PET-OMat-S (machine-learned potential) predicts that a neutral Ga vacancy in MgGaSnN3 (space group Cc) (36-atom cell, from the pure elements) has a formation energy of 7.25 eV.
MACE-MPA-0 (machine-learned potential) gives a neutral V-on-Fe antisite in V2FeGa (space group Ama2) (32-atom cell, from the pure elements) a formation energy of -0.05 eV.